First-principles data

Compound & Space group & Theory & Minimum direct gap minus fundamental gap from HSE06 with spin-orbit coupling [eV] & HSE06 energy gap without minus with spin-orbit interaction [eV] \\
\hline
AuBiO$_2$ & No. 71 & HSE06 with spin-orbit coupling & 0.05 & 0.21 \\
ordered BeTe$_{0.25}$Se$_{0.75}$ & No. 156 & HSE06 with spin-orbit coupling & 0.53 & 0.32 \\